Simulation summary

According to r2SCAN+rVV10, (CH3)_Se in free-standing monolayer 2H-MoSe2 (remark: the same atoms are lower as another defect; not checked against measurements) has a formation energy when neutral (from graphite, H2 gas and solid Se) of 2.79 eV.